First-principles data

Crystal & Space group & experiment & Theory & E$_{form}$ [eV atom⁻¹] \\
\hline
CuHgMn2O6 & C2/m & - & r2SCAN+U & -1.34 \\
orthorhombic SrZnGa intermetallic & No. 44 & - & r2SCAN & -0.43 \\
tetragonal lanthanum iron ruthenium silicide La$_{2}$FeRuSi$_{2}$ & No. 115 & - & r2SCAN & -0.62 \\
hexagonal rubidium manganese bromide RbMnBr$_{3}$ & No. 194 & - & r2SCAN+U+rVV10 & -1.58 \\
TiCr3Ge2C2 & P3m1 & - & r2SCAN & -0.26 \\
Rb5Br2Cl3 & C2/m & - & r2SCAN+rVV10 & -2.12 \\
cubic magnesium rhodium selenide MgRh$_{2}$Se$_{4}$ & No. 227 & - & r2SCAN & -0.75 \\
triclinic C$_{12}$H$_{8}$Cl$_{3}$NO$_{2}$S & No. 2 & - & r2SCAN+rVV10 & -0.17 \\
tetragonal TaRh$_{2}$Pd intermetallic & No. 123 & - & r2SCAN & -0.56 \\
monoclinic yttrium indium chloride YInCl$_{4}$ & No. 15 & - & r2SCAN+rVV10 & -2.13 \\
YTiCo2 & P4/mmm & - & r2SCAN & -0.20 \\
monoclinic SiO$_{2}$ & No. 15 & SiO2 (low quartz (α-quartz), P3121): formation enthalpy = -910.9 kJ/mol, or -3.147 eV/atom (298 K) & r2SCAN & -3.01 \\
tetragonal indium bismuth antimonide In$_{2}$BiSb & No. 115 & - & r2SCAN+rVV10 & -0.12 \\
monoclinic Al(OH)$_{2}$At·2H$_{2}$O & No. 15 & - & r2SCAN+rVV10 & -1.41 \\
orthorhombic Nb$_{12}$MnAl$_{3}$ intermetallic & No. 47 & - & r2SCAN & -0.18 \\
rhombohedral LaCu$_{9}$Ag$_{2}$ intermetallic & No. 166 & - & r2SCAN & -0.06 \\
monoclinic RbZn(HSeO$_{3}$)$_{2}$Br & No. 13 & - & r2SCAN & -1.19 \\
monoclinic potassium indium telluride KIn$_{5}$Te$_{8}$ & No. 12 & - & r2SCAN+rVV10 & -0.52 \\
hexagonal cesium carbide CsC$_{6}$ & No. 194 & - & r2SCAN & -0.07 \\
rhombohedral Sc$_{4}$RuIr$_{2}$ intermetallic & No. 166 & - & r2SCAN & -0.84 \\
Sr2RhGe2 & C2/m & - & r2SCAN & -0.69 \\
CsRbK2H4 & I4/mmm & - & r2SCAN+rVV10 & -0.27 \\
Cs2YPu3O12 & C2/m & - & r2SCAN & -2.71 \\
monoclinic BaSr$_{3}$Ag$_{2}$ intermetallic & No. 12 & - & r2SCAN & -0.19 \\